compound & symmetry & system & theory & remark & gallium-69 contact hyperfine constant [MHz] & anisotropic part (A∥ − a_iso)/2 of the ⁶⁹Ga hyperfine interaction [MHz] \\
\hline
GaN & - & defect pair of the H interstitial and a vacancy on the N sublattice, charge +1, spin 1/2, about Cs symmetry, nucleus: Ga with 3 N at 1.91 to 1.95 Å, with the most spin, mean of 2 alike & DD-PBE0 on HSE06 geometries & this charge is never the stable one; the isotropic part lacks core polarization & 765 & 52.8 \\
beta-Ga2O3 & C2/m & vacancy of O, charge +1, spin 1/2, on the O site with 3 Ga at a mean 1.91 Å, about Cs symmetry, nucleus: Ga with 3 O at 1.84 to 1.87 Å, with the most spin & PBEsol on HSE06 geometries & this charge is never the stable one; the isotropic part lacks core polarization & 1800 & 58.3 \\
GaAs & - & defect pair of a vacancy on the Ga sublattice and N on the As site, charge -1, spin 1, about Cs symmetry, nucleus: Ga with 4 As at 2.44 to 2.47 Å, 2.44 Å from the atom with the most spin, mean of 2 alike & DD-PBE0 on HSE06 geometries & the isotropic part lacks core polarization & -17.5 & 1.89 \\
InGaZnO4 & P2/m & Li on Zn's site, Ga and Zn ordered in rows, charge +1, spin 1, about C1 symmetry, nucleus: Ga with 5 O at 1.85 to 2.10 Å, 1.98 Å from the atom with the most spin, mean of 2 alike & DD-PBE0 on HSE06 geometries & the isotropic part lacks core polarization & -31.9 & -0.50 \\